Computed values

β-Sr2SiO4 in P21/c by Boltzmann equation in r²SCAN => Wigner coherence term as a fraction of the total lattice thermal conductivity at 300 K (r2SCAN, Boltzmann transport) 23.59 %, ratio of the largest to the smallest principal lattice thermal conductivity at 300 K calculated with r2SCAN 1.57, κ_lat along the lowest-conductivity axis (T = 300 K, r²SCAN) 1.50 W m⁻¹ K⁻¹, r2SCAN average phonon linewidth-to-frequency ratio at 300 K 3.3 %, Tr(κ_L)/3 at 300 K from DFT (r2SCAN) and the Boltzmann transport equation 1.83 W m⁻¹ K⁻¹